Calculated properties

Formula  Space group  Case  experiment  Functional  Remark  Result
C17H9Cl2NO3Pb  P-1  (100) surface, ending in Cl over H, from the bulk band edges  -  HSE06  -  EA 4.0 eV
(001)-oriented monoclinic PtGe2Te2Se2 surface  No. 12  top layer Se, then GeTe, from the bulk band edges  -  r²SCAN+rVV10  -  EA 5.1 eV
trigonal magnesium zinc phosphide Mg2ZnP2  No. 156  Al_Mg defect, site 1a: 0 0 0  -  HSE06  -  (1+/0) level relative to the valence band maximum 1.65 eV; (1+/0) level's depth below the conduction band minimum 0.00 eV
indium phosphide (InP)  -  Si_In–Si_In pair  -  HSE06  -  μ_spin(q = +2) 0 Bohr magnetons
triclinic magnesium pyroborate  -  Pm_Mg defect, crystallographic site 2i, (x, y, z) = (0.23, 0.21, 0.35)  -  r²SCAN with HSE06 band edges  4f levels left out  (1+/0) level relative to the valence band maximum 5.48 eV; (1+/0) level's depth below the conduction band minimum 1.69 eV; (0/1−) level relative to the valence band maximum 5.49 eV; (0/1−) level's depth below the conduction band minimum 1.68 eV; (1−/3−) level relative to the valence band maximum 6.43 eV; (1−/3−) level's depth below the conduction band minimum 0.74 eV
β-silicon nitride  -  interstitial Hf (Hf_i) diffusion, doubly positive, unpaired electrons: 2  -  HSE06  this method missed its lab check  energy barrier to migration along [0 0 1] 0.68 eV
Cu2ZnSn0.125Ge0.875S4  No. 31  configurationally random alloy  -  r2SCAN  -  average first-neighbour Sn–S interatomic distance 2.41 Å; average first-neighbour Ge–S interatomic distance 2.25 Å
baddeleyite-type hafnium oxide  -  In_Hf–C_O pair  -  PBE0  -  (0/3−) level relative to the valence band maximum 3.66 eV
CdZnS2  Pmc21  Zn vacancy, in the growth that favours it most  -  r²SCAN with HSE06 band edges  further charges may be stable  defect formation energy ΔHD,q (q = +4, EF = EV) 1.64 eV; defect formation energy ΔHD,q (q = +3, EF = EV) 1.40 eV; defect formation energy ΔHD,q (q = +2, EF = EV) 1.24 eV; defect formation energy ΔHD,q (q = +1, EF = EV) 2.08 eV; defect formation energy ΔHD,q (q = 0, EF = EV) 2.55 eV; defect formation energy ΔHD,q (q = -1, EF = EV) 3.20 eV
orthorhombic potassium scandium fluoride KSc2F7  No. 65  V_F[0] defect, site 8q at 0.19 0.14 0.5, F-rich  -  r2SCAN  -  defect formation enthalpy ΔHf 6.4 eV
monoclinic AgInTeSe  No. 9  Ag_In defect  -  r²SCAN+rVV10 with HSE06 band edges  further charges may be stable  (1−/2−) level relative to the valence band maximum 0.85 eV; (1−/2−) level's depth below the conduction band minimum 0.07 eV
orthorhombic copper nickel oxide Cu2NiO3  No. 59  -  -  r²SCAN+U  -  first-neighbor distance r(Cu–O) 1.91 Å; first-neighbor distance r(Ni–O) 2.02 Å
(01-12)-oriented rhombohedral Ba2La2NiTe2O12 surface  No. 148  top layer LaO, then O  -  r²SCAN+U  -  Ni magnetic moment (topmost sites, within atomic spheres) 1.64 Bohr magnetons
rutile SnO2  P42/mnm  -  band gap 3.7 eV (n-type)  r2SCAN  -  calculated smallest same-k valence-to-conduction gap with SOC 1.77 eV
trigonal rubidium thulium zinc bromide RbTmZnBr6  No. 149  -  -  r²SCAN+rVV10  4f levels left out  formation energy relative to the convex hull 47 meV/atom; theoretical density 4.28 g/cm^3
Mg5In5Ga2  C2/m  (001) surface, ending in Mg2In over InGa2  -  r2SCAN  -  work function 3.9 eV
Ti3Sn7O20  Cmmm  Sb on Sn's site, site 4l at 0 0.5 0.1  -  HSE06  -  (1+/0) level relative to the valence band maximum 3.12 eV; (1+/0) level's depth below the conduction band minimum 0.59 eV
CuBO2  I-42d  self-trapped electron  -  r2SCAN  no self-trapped carrier was found  self-trapping energy 0.00 eV
cubic In7GeIrO8  No. 216  F_O defect, site 16e, (x, y, z) = (0.6, 0.6, 0.6), μ limit with the lowest defect E_form  -  r²SCAN with HSE06 band edges  -  defect formation energy with EF halfway between the VBM and CBM -0.28 eV
alpha-quartz SiO2  P3221  interstitial K  -  HSE06  the host may rearrange around K_i(-1); shallow levels aren't counted  q_min (most negative stable charge) -1 e
trigonal Hf2N2S  No. 164  S_N defect  -  HSE06  -  (1+/0) level relative to the valence band maximum 1.75 eV; (1+/0) level's depth below the conduction band minimum 0.01 eV
monoclinic AgGaTeSe  No. 9  Sr_Ag defect, at the defect's most favorable μ limit  -  r²SCAN+rVV10 with HSE06 band edges  -  defect formation energy with EF halfway between the VBM and CBM 1.72 eV
zinc-blende GaAs  F-43m  In on Ga's site next to interstitial Li  -  HSE06  -  complex binding energy for In_Ga[0] + Li_i[1+] → (In_Ga-Li_i)[1+] (positive means attraction) 0.02 eV
(211)-oriented tetragonal magnesium arsenide MgAs2 surface  No. 98  top layer a half layer of As, then Mg, from the bulk band edges  -  r2SCAN  -  EA 4.3 eV
LaPdAl3  I4mm  neutral Pd vacancy, Pd-rich  -  r2SCAN  -  defect formation enthalpy ΔHf 2.8 eV
BaAg4Te3  P4/mmm  (102) surface, ending in Ag over AgTe  -  r²SCAN+rVV10  -  Ag surface-atom displacement along the outward normal, referenced to the slab center -2.37 Å
BeAl2SiN4  I-42m  Al on Be's site, in the growth that favours it most  -  r²SCAN with HSE06 band edges  -  defect formation energy with EF halfway between the VBM and CBM -1.12 eV
BaP8  P-1  P vacancy, site 2i at 0.1 0.38 0.67  -  HSE06  further charges may be stable  (1+/1−) level relative to the valence band maximum 0.57 eV; (1+/1−) level's depth below the conduction band minimum 0.88 eV
trigonal bismuth rhodium sulfide BiRhS2  No. 156  -  -  r²SCAN+rVV10  -  layer exfoliation energy 65.8 meV Å⁻²; exfoliation energy 175 meV/atom; exfoliation energy from a more stable stacking 69.7 meV Å⁻²; monolayer density of states at the Fermi level 0.16 per eV per atom; vacuum level shift ΔE_vac across the layer 3.20 eV
monoclinic HZO (HfZrO4)  No. 7  Y_Hf–W_Hf pair, compositionally ordered alloy  -  r2SCAN  -  complex binding energy for W_Hf[2+] + Y_Hf[1−] → (W_Hf-Y_Hf)[1+] (positive means attraction) 0.42 eV; complex binding energy for W_Hf[1+] + Y_Hf[1−] → (W_Hf-Y_Hf)[0] (positive means attraction) 0.24 eV; complex binding energy for W_Hf[0] + Y_Hf[1−] → (W_Hf-Y_Hf)[1−] (positive means attraction) 0.01 eV; complex binding energy for W_Hf[1−] + Y_Hf[1−] → (W_Hf-Y_Hf)[2−] (positive means attraction) -0.09 eV
KNp(SO4)2  P-1  (010) surface, ending in O over O and K  -  r2SCAN  -  Np magnetic moment (topmost sites, within atomic spheres) 3.54 Bohr magnetons
KTlO2  R-3m  interstitial O, in the growth that favours it most  -  r²SCAN with HSE06 band edges  -  defect formation energy with EF halfway between the VBM and CBM 2.50 eV